DFT results

Within a dielectric-dependent hybrid with spin–orbit coupling, the interface of BaTi0.5Sn0.5O3 with LaScO3, strained to BaTi0.5Sn0.5O3 (001) (remark: this method failed a lab check: barrier for electrons) is found to have a conduction band offset of LaScO3 with respect to BaTi0.5Sn0.5O3 of 1.557 eV.

the interface of Al0.0625In0.9375As with CdSe, strained to GaSb (110) was studied in HSE06 with spin–orbit coupling (remark: this method failed a lab check: barrier for electrons), where its conduction band offset of CdSe with respect to Al0.0625In0.9375As equals 0.226 eV.

Within a dielectric-dependent hybrid with spin–orbit coupling, LaScO3/BaTiO3 on BaTiO3(001) (remark: this method failed a lab check: barrier for electrons) is found to have a conduction band offset of BaTiO3 with respect to LaScO3 of -2.801 eV.

the interface of Ga0.375In0.625As with Ga0.0625In0.9375P, strained to InP (001) was studied in HSE06 with spin–orbit coupling, where its conduction band offset of Ga0.0625In0.9375P with respect to Ga0.375In0.625As equals 0.376 eV, its valence band offset of Ga0.375In0.625As with respect to Ga0.0625In0.9375P equals 0.453 eV, its theoretical band gap Eg of Ga0.375In0.625As equals 0.536 eV and its theoretical band gap Eg of Ga0.0625In0.9375P equals 1.365 eV.

SrHf0.5Sn0.5O3/LaLuO3 on LaLuO3(001) was studied in a dielectric-dependent hybrid with spin–orbit coupling (remark: this method failed a lab check: barrier for electrons), where its conduction band offset of LaLuO3 with respect to SrHf0.5Sn0.5O3 equals 1.153 eV.

Within HSE06 with spin–orbit coupling, the interface of In0.125Al0.8125Ga0.0625As0.875Sb0.125 with AlSb0.8125As0.1875, strained to InP (001) is found to have a conduction band offset of AlSb0.8125As0.1875 with respect to In0.125Al0.8125Ga0.0625As0.875Sb0.125 of 0.078 eV, a valence band offset of In0.125Al0.8125Ga0.0625As0.875Sb0.125 with respect to AlSb0.8125As0.1875 of -0.495 eV, a theoretical band gap Eg of In0.125Al0.8125Ga0.0625As0.875Sb0.125 of 1.615 eV and a theoretical band gap Eg of AlSb0.8125As0.1875 of 1.197 eV.

the interface of SrHfO3 with LaScO3, strained to SrHfO3 (001) was studied in a dielectric-dependent hybrid with spin–orbit coupling (remark: this method failed a lab check: barrier for electrons), where its conduction band offset of LaScO3 with respect to SrHfO3 equals 0.173 eV.

the interface of Al0.5625In0.4375As with Ga0.4375In0.5625As, strained to InP (110) was studied in HSE06 with spin–orbit coupling, where its conduction band offset of Ga0.4375In0.5625As with respect to Al0.5625In0.4375As equals -0.592 eV, its valence band offset of Al0.5625In0.4375As with respect to Ga0.4375In0.5625As equals -0.297 eV, its theoretical band gap Eg of Al0.5625In0.4375As equals 1.497 eV and its theoretical band gap Eg of Ga0.4375In0.5625As equals 0.608 eV.